Computed values

We ran DFT-r2SCAN on Mg4P6N12S (space group I-43m) (at 600 K) and found that its four phonon percent of heat carrying phonons scattering is 6 and its tunnelling percent of conductivity is 4.